Task: estimate the GGA-PBEsol result for Ga substituting for Si in WSiC2 [P63mc] (1 in 8).
Answer: electronic DOS in a window of about ±0.4 eV centered on the Fermi energy 0.359 states/eV per atom

Q: What does PBE+D3(BJ) give for an arsenic-for-selenium substitution (next to 3 Hf) in hexagonal tantalum hafnium selenide (TaHfSe4) [P-6m2, No. 187] (on 1 of 16 sublattice sites)?
A: The electronic DOS in a window of about ±0.4 eV centered on the Fermi energy is 0.534 states/eV per atom.

Q: What does GGA-PBEsol give for a cadmium-for-bismuth substitution in cubic intermetallic Mg3Bi [Pm-3m, No. 221] (25% Cd doping)?
A: The electronic DOS in a window of about ±0.4 eV centered on the Fermi energy is 0.414 states/eV per atom.

Q: What does LAK give for neutral aluminum on the tantalum site in orthorhombic intermetallic TiTa2NbAl12 [Pmmm, No. 47] (32-atom simulation cell) (remark: doubtful: the average over energy may be far from the value at the Fermi level itself, and can even change the other way)?
A: The electronic DOS in a window of about ±0.4 eV centered on the Fermi energy is 0.273 states/eV per atom.

Q: What does DFT-LDA give for the neutral vanadium vacancy (next to 4 C and 2 N) in cubic V4C3N [Pm-3m, No. 221] (32-atom simulation cell)?
A: The electronic DOS in a window of about ±0.4 eV centered on the Fermi energy is 0.499 states/eV per atom.

Task: estimate the GGA-PBE result for a molybdenum-for-vanadium substitution in tetragonal Hf2V2GeSi [P4mm, No. 99] (on 1 of 8 sublattice sites).
Answer: electronic DOS in a window of about ±0.4 eV centered on the Fermi energy 0.430 states/eV per atom

Task: estimate the GGA-PBE result for orthorhombic zirconium tantalum silicide (ZrTa2Si6) [C222, No. 21].
Answer: electronic DOS in a window of about ±0.4 eV centered on the Fermi energy 0.251 states/eV per atom

Task: estimate the GGA-PBEsol result for a neutral Ta-on-Hf antisite in HfTa2C3 [P-3m1] (48-atom cell).
Answer: electronic DOS in a window of about ±0.4 eV centered on the Fermi energy 0.270 states/eV per atom

Q: What does GGA-PBE give for V6CdGe [Pm-3] (remark: doubtful)?
A: The electronic DOS in a window of about ±0.4 eV centered on the Fermi energy is 1.407 states/eV per atom.

Task: estimate the PW91 result for a sheet of NbS2.
Answer: electronic DOS in a window of about ±0.4 eV centered on the Fermi energy 0.507 states/eV per atom

Q: What does r2SCAN meta-GGA give for hexagonal molybdenum nitride (MoN) [P6_3/mmc, No. 194]?
A: The electronic DOS in a window of about ±0.4 eV centered on the Fermi energy is 0.397 states/eV per atom.

Task: estimate the GGA-PBE result for trigonal Cd3SSe2 [P-3m1, No. 164] (remark: doubtful).
Answer: electronic DOS in a window of about ±0.4 eV centered on the Fermi energy 0.139 states/eV per atom

Q: What does GGA-PBEsol give for cubic intermetallic PtFeCo6 [Fm-3m, No. 225]?
A: The electronic DOS in a window of about ±0.4 eV centered on the Fermi energy is 1.125 states/eV per atom, the spin polarization around the Fermi energy is -54.26 % and the maximum site-projected spin moment is 2.723 μ_B.

Task: estimate the revTPSS result for Pt5TlSi [P4/mmm] (under +2.25% of biaxial strain in the (001) plane (on the ordered crystal's own axes)) (remark: doubtful).
Answer: electronic DOS in a window of about ±0.4 eV centered on the Fermi energy 0.456 states/eV per atom

Task: estimate the MS2 result for the neutral iron vacancy in tetragonal iron nickel antimonide (FeNi6Sb) [P4/mmm, No. 123] (32-atom simulation cell).
Answer: electronic DOS in a window of about ±0.4 eV centered on the Fermi energy 0.622 states/eV per atom, spin polarization around the Fermi energy -42.61 %, total spin moment per cell 21.27 μ_B and maximum site-projected spin moment 3.099 μ_B

Q: What does r2SCAN meta-GGA give for tetragonal barium iron niobium oxide (Ba2FeNbO6) [P4/mmm, No. 123]?
A: The electronic DOS in a window of about ±0.4 eV centered on the Fermi energy is 0.072 states/eV per atom, the spin polarization around the Fermi energy is -23.39 % and the maximum site-projected spin moment is 3.922 μ_B.

Q: What does GGA-PBE give for the neutral zirconium vacancy in cubic intermetallic ZrNi4Zn [F-43m, No. 216] (24-atom simulation cell)?
A: The electronic DOS in a window of about ±0.4 eV centered on the Fermi energy is 0.757 states/eV per atom.

Q: What does GGA-PBEsol give for tetragonal copper rhodium selenide (CuRh2Se4) [I4_1/amd, No. 141] (remark: doubtful)?
A: The electronic DOS in a window of about ±0.4 eV centered on the Fermi energy is 0.439 states/eV per atom.

Task: estimate the DFT-LDA result for an aluminum-for-tin substitution in trigonal tin germanide (SnGe2) [P-3m1, No. 164] (on 1 of 8 sublattice sites) (remark: doubtful).
Answer: electronic DOS in a window of about ±0.4 eV centered on the Fermi energy 0.140 states/eV per atom

Task: estimate the GFN1-xTB (tight binding) result for a phosphorus-for-sulfur substitution (site 4 of 4) in hexagonal molybdenum niobium sulfide (Mo3NbS8) [P-6m2, No. 187] (4.17% P doping) (remark: doubtful: it relaxed to a cell whose proportions differ from the given one's by over 8%).
Answer: electronic DOS in a window of about ±0.4 eV centered on the Fermi energy 0.393 states/eV per atom

Task: estimate the DFT-LDA result for Ga substituting for Ge in GeSi3C3Sn [P3m1] (1 in 4) (remark: doubtful).
Answer: electronic DOS in a window of about ±0.4 eV centered on the Fermi energy 0.138 states/eV per atom

Q: What does GGA-PBEsol give for PtPdNi2Si4 [Pm]?
A: The electronic DOS in a window of about ±0.4 eV centered on the Fermi energy is 0.310 states/eV per atom.

Task: estimate the PBE+D3(BJ) result for the neutral gallium vacancy in trigonal GaBBi2 [P3m1, No. 156] (36-atom simulation cell).
Answer: electronic DOS in a window of about ±0.4 eV centered on the Fermi energy 0.215 states/eV per atom

Q: What does r2SCAN meta-GGA give for trigonal vanadium tantalum niobium carbide (VTaNbC3) [P3m1, No. 156]?
A: The electronic DOS in a window of about ±0.4 eV centered on the Fermi energy is 0.419 states/eV per atom.